When Sn3InZn4Ba2 in P-4m2, No. 115 is calculated with DFT-r2SCAN, the atomic volume is 25 A^3/atom.
When ordered Mg0.25Zn0.75 in R-3m, No. 166 is calculated with DFT-r2SCAN, the atomic volume is 16 A^3/atom.